formula	symmetry	case	method	remark	result
ZrSiO4	I41/amd	vacancy of Zr, charge -4	DFT-r2SCAN	such values missed their lab check, which had only other elements	initial-state Zr 3d binding-energy shift from the perfect crystal (mean over 4 atoms 3.5 Å from the defect's centre) -1.48 eV
bare Ru(0001)	-	HfCl4 adsorbed on a full inhibitor layer of diethyl disulfide (bound by Et2S2 → 2 C2H5S*; 2.5 per nm²), less one molecule per cell,, 1.57 nm² cell	transition-state theory on rev-vdW-DF2//r2SCAN+rVV10	not checked against measurements; with estimated vibrations	Arrhenius activation energy of molecular desorption (250 °C) 2.58 eV; log10 of the rate constant of molecular desorption in s⁻¹ (150 °C) -13.1; log10 of the rate constant of molecular desorption in s⁻¹ (250 °C) -7.3; log10 of the rate constant of molecular desorption in s⁻¹ (350 °C) -3.3
the reaction Al(C2H5)Cl* → AlCl* + C2H5* on Al-terminated Al3Ta(110)	-	-	r2SCAN+rVV10//rev-vdW-DF2	this method puts whole depositions too far uphill	reaction energy (each species adsorbed separately) 0.77 eV
non-crystalline SiO₂ with 4.1 surface OH groups per square nanometer	-	MoO2Cl2 adsorbed on a full inhibitor layer of hexamethyldisilazane (bound by SiMe3(NHSiMe3) + H* → SiC3H9* + SiC3H11N; 2.8 per nm²), less one molecule per cell,, 1.45 nm² cell	transition-state theory on optB88-vdW//r2SCAN+rVV10	not checked against measurements; one patch of a glass that a learned potential made; the slab has a lower form; with estimated vibrations	log10 of the rate constant of molecular desorption in s⁻¹ (250 °C) 11.3; log10 of the rate constant of molecular desorption in s⁻¹ (400 °C) 12.5; log10 of the rate constant of molecular desorption in s⁻¹ (550 °C) 13.2
gas-phase dissociative electron attachment e⁻ + EtNH2 → C2H5⁻ + NH2	-	parent molecule: ethylamine	r2SCAN-D4//ωB97X-D3(BJ)	not checked against measurements	thermochemical threshold energy at 0 K 3.67 eV
gas-phase dissociation SeCl(SMe) → SeCl + SMe	-	-	CCSD(T)//ωB97X-D3(BJ)	not checked against measurements	bond dissociation energy at 0 K 2.42 eV
HfN	No. 225	in tension along [100], other stresses relaxed	DFT-PBEsol	the same calculation in r2SCAN missed its lab check; in r2SCAN an instability sets in before the peak	ideal tensile strength (first peak of the true stress) 31.6 GPa
180° wall between polar domains on the (11-20) plane of wurtzite LiI	-	the armchair inversion boundary, at -3% biaxial strain across the polar axis	HSE06 on r2SCAN+rVV10 geometries	not checked against measurements	wall energy 33.5 mJ/m²; barrier for the whole wall to move one step 36.9 mJ/m²